First-principles data

compound	space group	system	functional	remark	result	experiment
Sr4CoCuAg2N2	I4/mmm, tetragonal	-	BEEF-vdW	-	V/N 23 Å³/atom	-
TaGe2	P6222, hexagonal	under 20 GPa pressure	HSE12s	-	computed E_gap 0.0 eV	TaGe2 (C40, P6222) at ambient pressure: band gap = 0 eV (a metal, no gap)
Rb2As2Cl3F5	P1	-	r2SCAN	doubtful: the cell and its end members may not have kept one structure	ΔH_mix relative to RbAsF4 (C2) and RbAsCl4 (C2) -3.504 meV per atom	-
Nb2Sn	Cmmm, orthorhombic	with the lattice vectors of Hf2Sn	r2SCAN	-	average nearest-neighbor distance ⟨dNN⟩ 2.998 Å; average of the 12 shortest interatomic distances from the Nb site 3.137 Å	-
CsBiTe2	R-3m	-	LDA	-	computed smallest direct gap 1.089 eV	-
SrAl2PtPb	I4mm, tetragonal	-	HSE06	-	V/N 23 Å³/atom	-
Bi2O2Te	I4/mmm, tetragonal	-	SevenNet-0 (machine-learned potential)	-	V/N 21 Å³/atom	-
CaAgO2	P4/mmm, tetragonal	-	HSE06	-	computed E_gap 0.0 eV	-
Al4PAs2Sb	R3m	-	PET-OMAD-S (machine-learned potential)	-	formation enthalpy -0.3 eV/atom	-
RbIn2TlSe4	P-6m2, hexagonal	-	r2SCAN	-	minimum optical phonon frequency ω_min at the Γ point (imaginary modes negative) 33.07 cm⁻¹; mean electronic dielectric constant ε∞ 7.685; n_avg (long-wavelength limit, mean over directions) 2.772	-
AgInGa	Ima2	-	PET-OMAD-S (machine-learned potential)	-	minimum optical phonon frequency ω_min at the Γ point (imaginary modes negative) 34.63 cm⁻¹	-
YCd2AsO6	R3, rhombohedral	-	MGGAC	-	conduction-band effective mass 0.31 m_0	-
ScAgO2	P63/mmc, hexagonal	under 4 GPa pressure	PBEsol	without LO-TO splitting	highest Γ-point phonon frequency 696 cm⁻¹	-
LiNbF6	Fm-3m	-	HSE06	-	computed smallest direct gap 7.539 eV	-
ScInGaN3	P3m1, trigonal	-	PET-MAD-S 1.6 (machine-learned potential)	-	Hill-averaged shear modulus GH 103.0 GPa; E_Hill 266.7 GPa; elastic stiffness constant C11 389.0 GPa; elastic stiffness constant C12 157.5 GPa; elastic stiffness constant C13 106.7 GPa; elastic stiffness constant C33 425.8 GPa	-
Ni3Sb	P63/mmc	-	HSE06	-	formation enthalpy -0.2 eV/atom	Ni3Sb (δ, Pmmn): formation enthalpy = -75.3 kJ/mol
LaBi2O4Br	P4/mmm, tetragonal	under uniaxial strain of +1.6% in the [100] direction	PBEsol	-	strain energy Es 1.665 meV per atom; axial stress under uniaxial loading (tensile positive) 1.860 GPa	-
CsHO	Cmc21, orthorhombic	(001)-plane biaxial strain: -1.5%	DD-r2SCANH	-	computed smallest direct gap 7.561 eV	-
ZnSiN2	P3m1	at 12 GPa	r2SCAN0	-	computed smallest direct gap 3.404 eV	-
Co2HfGa	P4/mmm, tetragonal	(001)-plane biaxial strain: +3%	r2SCAN	-	out-of-plane strain ε⊥ for the (001) orientation -4.929 %	-
Sr6SiGeO2	Imm2, orthorhombic	under 1.5 GPa pressure	rev-vdW-DF2	doubtful: the cell isn't fully relaxed	V/N 25 Å³/atom	-
Sc6Bi2SbS3	C2/m, monoclinic	-	LDA	-	average DOS within approximately ±0.4 eV of the Fermi level 0.523 states/eV per atom	-
BaSb2O6	P4/mmm, tetragonal	-	r2SCAN	-	a-axis lattice constant 3.948 Å; c-axis lattice parameter 8.075 Å; calculated density 6.293 g/cm3; average nearest-neighbor distance ⟨dNN⟩ 2.058 Å; shortest center-to-vertex distance in the Sb coordination polyhedron 1.890 Å; longest center-to-vertex distance in the Sb coordination polyhedron 2.148 Å	-
HfIrSn	F-43m, cubic	-	LDA	-	V/N 20 Å³/atom	-
ScNbFe4	F-43m, cubic	-	r2SCAN	-	minimum optical phonon frequency ω_min at the Γ point (imaginary modes negative) 160.4 cm⁻¹	-
Be2SnGeP4	I-4	-	r2SCAN	-	minimum optical phonon frequency ω_min at the Γ point (imaginary modes negative) 121.8 cm⁻¹	-
SrCaHf2O6	Imm2	-	mTASK	-	computed E_gap 5.8 eV	-
Rh3Al5	P4mm	-	r2SCAN+SOC	-	computed E_gap 0.0 eV	-
InGaAl2P4	P-4m2, tetragonal	-	PET-MAD-S 1.6 (machine-learned potential)	-	formation enthalpy -0.6 eV/atom	-
CaIr2Al3	P4/mmm	-	SevenNet-0 (machine-learned potential)	doubtful: it relaxed to a cell whose proportions differ from the given one's by over 8%	minimum optical phonon frequency ω_min at the Γ point (imaginary modes negative) 55.50 cm⁻¹	-
Cu2CdGeS2Te2	Fmm2, orthorhombic	-	GW (G0W0 from HSE06)	-	computed E_gap 0.8 eV	-
CsZnSbCl6	P312, trigonal	-	PBEsol	-	V/N 33 Å³/atom	-